Computed values

Within r2SCAN+rVV10 shifted to the HSE06 gap, YRb2CsCl6 (P2_1/c, No. 14) is found to have a refractive index in the long-wavelength limit of 1.61, an ε∞ of 2.60, a 589 nm refractive index of 1.63, a static electronic birefringence of 0.009, an optical anisotropy Δn (589 nm) of 0.009 and an Abbe number Vd of 45.
Sc3Na2Cl8 (Cm, No. 8) was studied in r2SCAN shifted to the HSE06 gap, where its refractive index in the long-wavelength limit equals 2.05, its ε∞ equals 4.20, its 589 nm refractive index equals 2.55, its static electronic birefringence equals 0.410, its optical anisotropy Δn (589 nm) equals 1.171 and its direct absorption edge (α = 1 μm⁻¹) equals 1.58 eV.
Within r2SCAN shifted to the HSE06 gap, Sc5Gd3O12 (Ia-3d, No. 230) is found to have a refractive index in the long-wavelength limit of 1.97, an ε∞ of 3.89, a 589 nm refractive index of 2.01, an Abbe number Vd of 42, a direct absorption edge (α = 1 μm⁻¹) of 5.98 eV and a calculated energy difference ΔE (absorption onset minus band gap) of 0.44 eV.
Within r2SCAN+rVV10 shifted to the HSE06 gap, Al(C4O4)(OH)·3H2O (P-1) is found to have a refractive index in the long-wavelength limit of 1.70, an ε∞ of 2.89, a 589 nm refractive index of 1.75, a static electronic birefringence of 0.353, an optical anisotropy Δn (589 nm) of 0.405 and an Abbe number Vd of 20.
PbCo2(HPO3)3 (Cm) was studied in r2SCAN+U shifted to the HSE06 gap, where its refractive index in the long-wavelength limit equals 1.78, its ε∞ equals 3.18, its 589 nm refractive index equals 1.81, its static electronic birefringence equals 0.015, its optical anisotropy Δn (589 nm) equals 0.016 and its Abbe number Vd equals 46.
Within r2SCAN+rVV10 shifted to the HSE06 gap, AuNa6Br8 (I4/mmm, No. 139) is found to have a refractive index in the long-wavelength limit of 1.86, an ε∞ of 3.48, a 589 nm refractive index of 1.79, a static electronic birefringence of 0.162, an optical anisotropy Δn (589 nm) of 0.410 and a direct absorption edge (α = 1 μm⁻¹) of 1.48 eV.
Within r2SCAN+rVV10 shifted to the HSE06 gap, HfBa2Se4 (P2_1/m, No. 11) is found to have a refractive index in the long-wavelength limit of 2.32, an ε∞ of 5.38, a 589 nm refractive index of 2.47, a static electronic birefringence of 0.025, an optical anisotropy Δn (589 nm) of 0.025 and an Abbe number Vd of 11.
Within r2SCAN+rVV10 shifted to the HSE06 gap, In5Se5Cl (P2_1/m, No. 11) is found to have a refractive index in the long-wavelength limit of 2.93, an ε∞ of 8.59, a 589 nm refractive index of 3.42, a static electronic birefringence of 0.178, an optical anisotropy Δn (589 nm) of 0.344 and a direct absorption edge (α = 1 μm⁻¹) of 1.61 eV.
Within r2SCAN+U shifted to the HSE06 gap, MoScBa2O6 (P4_2/mnm, No. 136) is found to have a refractive index in the long-wavelength limit of 2.35, an ε∞ of 5.50, a 589 nm refractive index of 1.66, a direct absorption edge (α = 1 μm⁻¹) of 1.77 eV, a calculated energy difference ΔE (absorption onset minus band gap) of 0.72 eV and a direct absorption edge (α = 10 μm⁻¹) of 1.83 eV.
Within r2SCAN shifted to the HSE06 gap, BiGdSr2O6 (P2_1/c, No. 14) is found to have a refractive index in the long-wavelength limit of 2.00, an ε∞ of 4.00, a 589 nm refractive index of 2.06, a static electronic birefringence of 0.014, an optical anisotropy Δn (589 nm) of 0.014 and an Abbe number Vd of 23.
PbS3 (P21/m) was studied in r2SCAN+rVV10 shifted to the HSE06 gap, where its refractive index in the long-wavelength limit equals 3.52, its ε∞ equals 12.4, its 589 nm refractive index equals 3.41, its static electronic birefringence equals 0.781, its optical anisotropy Δn (589 nm) equals 0.221 and its direct absorption edge (α = 1 μm⁻¹) equals 0.69 eV.
Within r2SCAN shifted to the HSE06 gap, Al2Au2Se3S (C2, No. 5) is found to have a refractive index in the long-wavelength limit of 2.59, an ε∞ of 6.70, a 589 nm refractive index of 2.77, a static electronic birefringence of 0.085, an optical anisotropy Δn (589 nm) of 0.075 and an Abbe number Vd of 11.